First-principles data

crystal	space group	case	method	remark	substitution energy [eV]
Hf2S2SeTe	P3m1	Y substituting for Hf (6-fold site), 1 in 8	r2SCAN meta-GGA	doubtful: it includes the strain energy of another functional's geometry	-0.3
Heusler LiAg2Sn	Fm-3m, cubic	point defect Hf_Sn, sublattice concentration 1/8	rSCAN	doubtful: it includes the strain energy of another functional's geometry	1.7